DFT results

Σ21 (111) twist grain boundary in rock-salt TiN; r2SCAN (remark: not checked against measurements); grain boundary energy 1.785 J m-2; areal excess volume 0.24 Å
the aqueous cleavage of the Ge-Ge bond of GeF3-GeH3 (a cluster model of germanium) by HF, 3 further explicit waters, etchant at 1 mol/L, associative path; PBE0-D3(BJ)/SMD//B3LYP-D4 (remark: this method missed its lab check; the change with temperature is unreliable; ωB97M-V's barriers for Ge and SiGe are far above those from measured etch rates); log10 of the Eyring rate constant per bond (s⁻¹) at 80 °C and 1 M etchant -16.0
Mo₂N(001) slab (β phase, Mo/N termination) with MoNF₂ adsorbed; optB88-vdW//rev-vdW-DF2 (remark: the same calculation in rev-vdW-DF2 missed its lab check); energy of formation from Mo(s), HF(g), NH₃(g) and H₂(g) -2.58 eV
a-Si₃N₄ surface bearing 4.3 NH₂ groups and 4.3 NH groups per nm², reaction [C2H3O2]* + TiCl4 → Cl* + [C2H3O2]TiCl3 at a full inhibitor layer of acetic acid (bound by AcOH + NH2* → C2H3O2* + NH3; 4.3 per nm²), less one molecule per cell,, 1.16 nm² surface unit cell, gas-phase pressure of 10 Pa; transition-state theory on rev-vdW-DF2//r2SCAN+rVV10 (remark: not checked against measurements; its edge-sharing tetrahedra may be unusually reactive; one patch of a glass that a learned potential made; the slab has a lower form; with estimated vibrations); log10(r_net / s⁻¹) per site at 150 °C, competing reactions neglected -11.7; log10(r_net / s⁻¹) per site at 250 °C, competing reactions neglected -8.8; log10(r_net / s⁻¹) per site at 350 °C, competing reactions neglected -7.4